Compound	System	Functional	Remark	Solute segregation energy, referenced to a substitutional site in bulk Si (negative values favour segregation) [eV]
B-for-Si substitution at the Σ5 (310)[001] symmetric tilt boundary in diamond-cubic Si	substituting for Si 3.6 Å from the boundary plane, charge 0, one solute atom per 0.94 nm²	r2SCAN	not checked against measurements; a carrier is delocalized, so it depends on the cell's size	0.07